First-principles data

Sc3Pd12In [P4/mmm, #123] / MACE-MPA-0 (machine-learned potential) / second-order elastic constant C44: 67.20 GPa / Poisson's ratio ν_H in the Hill approximation: 0.323
LaPbO [P4/nmm, #129] / SevenNet-0 (machine-learned potential) / second-order elastic constant C44: 8.09 GPa / Poisson's ratio ν_H in the Hill approximation: 0.365 / polycrystalline longitudinal sound velocity: 2.994 km s⁻¹ / v_t (polycrystal): 1.379 km s⁻¹ / Θ_D (elastic): 157.7 K
Co3Ni2Cu5 [P3m1, #156] / EAM (force field) / second-order elastic constant C44: 44.55 GPa / Poisson's ratio ν_H in the Hill approximation: 0.320
HfZr2TiN4 [P3m1, #156] / PET-MAD-S 1.6 (machine-learned potential) / second-order elastic constant C44: 143.9 GPa / Poisson's ratio ν_H in the Hill approximation: 0.202 / polycrystalline longitudinal sound velocity: 7.364 km s⁻¹ / v_t (polycrystal): 4.501 km s⁻¹ / Θ_D (elastic): 659.6 K
LaLuO3 (lanthanum lutetium oxide) [R-3, #148] / DFT (PBEsol) / second-order elastic constant C44: 47.91 GPa / Poisson's ratio ν_H in the Hill approximation: 0.335 / polycrystalline longitudinal sound velocity: 4.973 km s⁻¹ / v_t (polycrystal): 2.480 km s⁻¹ / Θ_D (elastic): 334.4 K
VIr3 [P63/mmc] / MACE-MPA-0 (machine-learned potential) / second-order elastic constant C44: 148.3 GPa / Poisson's ratio ν_H in the Hill approximation: 0.274 / polycrystalline longitudinal sound velocity: 5.640 km s⁻¹ / v_t (polycrystal): 3.146 km s⁻¹ / Θ_D (elastic): 432.3 K
Au4Cu3 [I4/mmm, #139] / EAM (force field) (remark: doubtful: it relaxed to a cell whose proportions differ from the given one's by over 8%) / second-order elastic constant C44: 62.60 GPa / Poisson's ratio ν_H in the Hill approximation: 0.412 / polycrystalline longitudinal sound velocity: 3.826 km s⁻¹ / v_t (polycrystal): 1.482 km s⁻¹ / Θ_D (elastic): 205.8 K
ZrAuIn [P63mc] / PET-OMAD-S (machine-learned potential) / second-order elastic constant C44: 52.41 GPa / Poisson's ratio ν_H in the Hill approximation: 0.315 / polycrystalline longitudinal sound velocity: 3.793 km s⁻¹ / v_t (polycrystal): 1.972 km s⁻¹ / Θ_D (elastic): 241.3 K